DFT results

According to PBEsol+D3, AgIBr₂ [C2/m] has a calculated bandgap of 0.28 eV.
According to HSE12s, the (0001) surface of ZrTi2Ni9 [R-3m] (12.5 Å film) has a calculated bandgap of 0.00 eV.
At the PBEsol level, La₂PdGa₁₀ [I4/mmm] shows a volume per atom of 19.1 Å^3/atom.
At the HSE06 level, ordered SrS₀.₂₅Se₀.₇₅ [P2/c] shows a shortest interatomic distance of 3.055 Å.
According to HSE06, MgCuP [P6₃/mmc] has an E_f of -0.46 eV atom⁻¹.
At the SOGGA11 level, BaCu₂O₂ [I4₁/amd] shows a calculated max. energy gap near EF of 1.130 eV and a calculated HOMO-LUMO energy gap ΔEHL of 1.130 eV.
At the HSE06 level, BaCo₂Si₂ [I4/mmm] shows a calculated bandgap of 0.00 eV.
According to MS1, gallium at the aluminum position (site 6 of 7) in Ti₄ZnAl₁₁ [P4mm] (2.27% Ga) has a DOS within ~0.4 eV of EF of 0.341 states/eV per atom.